Calculations on In on Si's site next to interstitial O in diamond cubic Si (Fd-3m) (charge +1, Cs symmetry, local vibrational mode: the 2nd highest of 2, mainly a stretch of Si-O) with r2SCAN (remark: the structure may be metastable in r2SCAN) yield a fraction of the mode's kinetic energy on a Si atom 1.67 Å from the defect's O atom of 0.49, a fraction of the mode's kinetic energy on a Si atom 1.63 Å from the defect's O atom of 0.33 and a fraction of the mode's kinetic energy localized on the defect's O atom of 0.15.
With r2SCAN, we obtain for a complex of Si incorporated on the Hf sublattice and N at an interstitial site in monoclinic HfO₂ (P2₁/c) (charge -1, at a 4-fold site of O, C1 symmetry, local vibrational mode: the 4th highest of 4, shared by the defect's Si and N) (remark: may lie within the host's longitudinal optical band) a fraction of the mode's kinetic energy localized on the defect's N atom of 0.46, a fraction of the mode's kinetic energy localized on the defect's Si atom of 0.22, a fraction of the mode's kinetic energy on an O atom 1.65 Å from the defect's Si (larger fraction of 2 such atoms) of 0.07, a proportion of the vibrational mode's kinetic energy carried by an O neighbour 1.65 Å away from the Si of the defect (lesser share of 2 such neighbours) of 0.04, a fraction of the mode's kinetic energy on one O atom 1.69 Å from the defect Si atom of 0.03 and a fraction of the mode's kinetic energy on one O atom 1.45 Å from the defect N atom of 0.02.
Calculations on interstitial H next to interstitial H in α-Al2O3 (R-3c) (charge 0, Ci symmetry, local vibrational mode: the highest of 5, mainly a stretch of H-H) with r2SCAN yield a fraction of the mode's kinetic energy on one of the two H atoms of the defect of 0.50, a proportion of the vibrational mode's kinetic energy carried by the other atom of the defect's H pair of 0.50 and an angle of the mode eigenvector to the crystallographic c axis at the second of the defect's two hydrogen atoms of 88 degrees.
With r2SCAN, we obtain for a complex of Li incorporated on the Ga sublattice and Sn incorporated on the Ga sublattice in hexagonal GaN (charge 0, C1 symmetry, local vibrational mode: the 4th highest of 5, in a phonon gap) a fraction of the mode's kinetic energy localized on the defect's Li atom of 0.32, a fraction of the mode's kinetic energy on one N atom 1.99 Å from the defect Li atom of 0.22, a modal KE fraction (nearby Ga, higher value of 2) of 0.08, a mode kinetic energy fraction on the smaller contributor of 2 nearby Ga atoms of 0.07, a fraction of the mode's kinetic energy on one N atom 1.98 Å from the defect Li atom of 0.06 and a fraction of the mode's kinetic energy on one N atom 2.19 Å from the defect Li atom of 0.04.